Computed values

HSE06@PBE predicts that Al₄AsPSb₂ (Pm, monoclinic) (at 3 GPa) has a calculated band gap of 1.19 eV.
PBE predicts that MnCoB₂ (P2₁/m, monoclinic) has a calculated band gap of 0.00 eV.
RPBE predicts that bismuth ferrite (BiFeO₃) (R3c, rhombohedral) (remark: not the ground state) has a calculated band gap of 0.00 eV.
r²SCAN+D3(BJ) gives InGaSeTe (P3m1, trigonal) a calculated band gap of 0.25 eV.
PBE+D3 predicts that Ga₅AlP₆ (P3m1, trigonal) has a calculated band gap of 1.67 eV.
HSEsol gives Li7SbO6 (R3) a calculated band gap of 5.17 eV.
r2SCAN predicts that Cu₃In₂AlO₆ (C2/m, monoclinic) has a calculated band gap of 0.97 eV.
PBE gives Al₄B₄Sb₅As₃ (P3m1, trigonal) a calculated band gap of 0.00 eV.
rVV10 predicts that CdSnO₂ (P4/nmm, tetragonal) (at 1 GPa) has a calculated band gap of 1.07 eV.
LDA gives NiMoAl₁₀ (P312, trigonal) a calculated band gap of 0.00 eV.
optB88-vdW gives BaGeCl₄ (P4/nmm, tetragonal) a calculated band gap of 3.01 eV.
PBEsol gives HfZrNb₂O₈ (Pmm2, orthorhombic) a calculated band gap of 0.00 eV.
Experiment gives unstrained ZrO2 (tetragonal, P42/nmc) a band gap of 5.8 eV. PBE predicts that ZrO2 (P42/nmc) (+2.4% biaxial strain in the (001) plane, other dimensions held) has a calculated band gap of 3.64 eV.
PBE gives gold(I) bromide (AuBr) (I4₁/amd, tetragonal) (at 2 GPa) a calculated band gap of 1.75 eV.
revTPSS gives LiLaBi₂O₇ (I-4m2, tetragonal) a calculated band gap of 0.00 eV.
RPBE gives FePtNi₂ (Pmma, orthorhombic) (uniaxially strained by +2.4% along [100]) a calculated band gap of 0.00 eV.